Simulation summary

compound, symmetry, functional, result
Zn5CdS2SeTe3, "Cm, no. 8", HSE06 hybrid DFT, mean distance from Cd to its 4 nearest neighbours 2.607 Å; mean distance from Zn to its 4 nearest neighbours 2.550 Å
Zn2CdHg4STe6, "Cm, no. 8", HSE06 hybrid DFT, mean distance from Cd to its 4 nearest neighbours 2.816 Å; mean distance from Zn to its 4 nearest neighbours 2.633 Å
Cs2BaCdHgS4, Cm, r2SCAN meta-GGA, mean distance from Cd to its 4 nearest neighbours 2.604 Å; mean distance from Hg to its 4 nearest neighbours 2.640 Å
Mg4MnCd3S4Te4, "Cm, no. 8", HSE06 hybrid DFT, mean distance from Cd to its 4 nearest neighbours 2.711 Å; mean distance from Mn to its 4 nearest neighbours 2.637 Å
magnesium zinc cadmium sulfide (Mg2ZnCdS4), "Cm, no. 8", HSE06 hybrid DFT, mean distance from Cd to its 4 nearest neighbours 2.534 Å; mean distance from Zn to its 4 nearest neighbours 2.373 Å
La6Ru6Zn2Cd, Immm, r2SCAN meta-GGA, mean distance from Cd to its 4 nearest neighbours 2.827 Å
Cd3ZnTe4, Cm, DFT (PBEsol), mean distance from Cd to its 4 nearest neighbours 2.801 Å
ZnCd2In3P3Se3, Cm, DFT (PBEsol), mean distance from Cd to its 4 nearest neighbours 2.616 Å; mean distance from Zn to its 4 nearest neighbours 2.442 Å
cadmium mercury selenide (CdHgSe2), "Cm, no. 8", DFT (PBEsol), mean distance from Cd to its 4 nearest neighbours 2.640 Å
La3Zn2CdGa9, F222, r2SCAN meta-GGA, mean distance from Cd to its 4 nearest neighbours 2.688 Å